Computed values

MACE-MPA-0 (machine-learned potential) predicts that a (11-20)-oriented surface of hexagonal PbS (lead sulphide) in P63/mmc, hexagonal (6.1 Å film) has a surface energy of 0.41 J/m².

r2SCAN meta-GGA gives a (100)-oriented monoclinic ruthenium oxide Ru2O5 surface in C2/m, monoclinic (7.7 Å film) a surface energy of 0.80 J/m².

HSE06 hybrid DFT gives the (10-10) surface of SrMg2Ag2Sn2 in R-3m (5.4 Å film) (remark: doubtful: it includes the strain energy of another functional's geometry) a surface energy of 0.83 J/m².

r2SCAN+SOC predicts that the (100) surface of VIr5 in Cmmm (3.8 Å film) (remark: doubtful: it includes the strain energy of another functional's geometry) has a surface energy of 3.24 J/m².

BEEF-vdW predicts that a (100)-oriented monoclinic intermetallic Ag7In3 surface in C2/m, monoclinic (21.9 Å film) (remark: doubtful: it includes the strain energy of another functional's geometry) has a surface energy of 0.59 J/m².

HISS predicts that a (100)-oriented orthorhombic rhodium indium phosphide Rh2InP surface in Pmmn, orthorhombic (7.1 Å film) (remark: doubtful: it includes the strain energy of another functional's geometry) has a surface energy of 1.41 J/m².

r2SCAN meta-GGA predicts that the (110) surface of La2BiTe in I41/amd (9.2 Å film) has a surface energy of 0.86 J/m².

MACE-MPA-0 (machine-learned potential) predicts that a (100)-oriented orthorhombic zirconium cobalt germanide ZrCoGe surface in Pnma, orthorhombic (13.0 Å film) has a surface energy of 2.09 J/m².

r2SCAN meta-GGA gives a (110)-oriented tetragonal niobium rhodium indium antimonide Nb2Rh2InSb surface in I-42d, tetragonal (8.7 Å film) a surface energy of 1.98 J/m².

r2SCAN meta-GGA predicts that a (001)-oriented orthorhombic rubidium gold cadmium sulfide RbAuCdS2 surface in Pcca, orthorhombic (13.9 Å film) has a surface energy of 0.60 J/m².

r2SCAN+SOC predicts that a (110)-oriented tetragonal intermetallic Ca5ZnIn4 surface in P4/mmm, tetragonal (5.3 Å film) (remark: doubtful: it includes the strain energy of another functional's geometry) has a surface energy of 0.68 J/m².

HSE06 hybrid DFT predicts that the (100) surface of KCdAs in P4/nmm (9.0 Å film) has a surface energy of 0.41 J/m².

HSE06 hybrid DFT predicts that a (100)-oriented orthorhombic titanium vanadium oxide TiVO4 surface in Pmma, orthorhombic (7.6 Å film) (remark: doubtful: it includes the strain energy of another functional's geometry) has a surface energy of 0.70 J/m².

HSE06 hybrid DFT gives a (11-20)-oriented trigonal intermetallic FeCo2 surface in P-3m1, trigonal (7.9 Å film) (remark: doubtful: it includes the strain energy of another functional's geometry) a surface energy of 2.28 J/m².

r2SCAN+rVV10 gives a (101)-oriented tetragonal intermetallic Sc5Ru4In surface in P4/mmm, tetragonal (12.6 Å film) a surface energy of 2.32 J/m².

WC predicts that the (0001) surface of Ba3CrN3 in P63/m (13.5 Å film) (remark: doubtful: it includes the strain energy of another functional's geometry) has a surface energy of 0.70 J/m².